Calculated properties

At the r2SCAN+SOC level, Ga2In3N4As (space group R3m) (+2.25% uniaxial strain parallel to [0001]) shows a volume of 16.2 Å³ per atom.
At the DFT-r2SCAN level, wurtzite MgSe (space group P6_3mc) ((0001) biaxial strain, ε = +1%) shows a calculated smallest direct gap of 3.230 eV. In experiments on unstrained MgSe (zincblende, F-43m), the band gap is 4.0 eV.
At the DFT-PBEsol level, Al3AsSb2 (space group Imm2) (remark: without LO-TO splitting) shows a highest zone-center phonon of 342 cm⁻¹.
At the MACE-MPA-0 (machine-learned potential) level, NiMoZrSi3 (space group Amm2) shows a volume of 14.9 Å³ per atom.
According to vdW-DF3-opt1, Na (space group Im-3m) (-2.25% biaxial strain in the (111) plane) has a density of states within about 0.2 eV of the Fermi level of 0.443 states/eV per atom, a mean Fermi velocity of 10.89 10⁵ m/s, a Drude plasma energy (mean over directions) of 6.187 eV, a Drude plasma energy (in the basal plane) of 6.191 eV, a Drude plasma energy (along c) of 6.179 eV and a resistivity times mean free path, ρλ (mean over directions) of 13.51 10⁻¹⁶ Ω m². In the lab, unstrained Na (bcc, Im-3m) shows a plasma energy of 5.71 eV (optical).
At the DFT-HSE06 level, L12 NiPt3 (space group Pm-3m) (shear strain of +6.75% between the [110] and [001] directions) shows a magnetic moment of 0.47 μB per atom.
According to TPSSh, CdZn4Te5 (space group R3m) has a calculated band gap of 1.71 eV.
At the DFT-HSE06 level, GaCrCu2O4 (space group C2/m) shows a largest spin moment on one atom of 2.858 μB.